DFT results

Measurements on CeO2 (Fm-3m) find a band gap of 3.2 eV (approximate value). At the r2SCAN+rVV10 level, ceria (CeO2) (space group Fm-3m) shows a theoretical band gap of 2.18 eV.
According to revPBE, Na6LiCuS4 (space group C2/m) (remark: doubtful) has a hole mass (harmonic mean over directions) of 2.562 m_e.
At the PBE level, NaBiSSe (space group I41md) (-1.5% biaxial strain in the (110) plane) shows a strain normal to the (110) plane of 1.085 %.
At the rigid-ion Morse (force field) level, ordered Ge0.25Si0.75O2 (space group Cmmm) ((001) biaxial strain, ε = +1.6%) shows an energy relative to the unstrained cell of 5.505 meV/atom and a mean in-plane stress, positive in tension of 6.111 GPa.